glassy Ga₂O₃, 14 O atoms (those within 4 Å of the defect) at an O vacancy holding one H (charge -1; as H on metal; the missing O was bonded to 3 Ga; nearest metals Ga at 2.0 Å, Ga at 2.0 Å, Ga at 2.6 Å, Ga at 2.7 Å and Ga at 3.0 Å); r2SCAN meta-GGA (remark: not checked against measurements; a learned potential made the glass; metals trap two of the electrons; without the cell's charged background, about 0.2 eV higher per unit of positive charge); mean O 1s binding energy shift in the initial-state approximation, relative to the same atoms without the defect -0.21 eV